| formula | space group | case | method | V/N [Å^3/atom] |
|---|---|---|---|---|
| PbSn2Se3 | Immm | +1.5% biaxial strain in the (001) plane | r2SCANh | 28.8 |
| monoclinic Bi2Sb4SeTe8 | Cm | - | HSE06+D3 | 32.5 |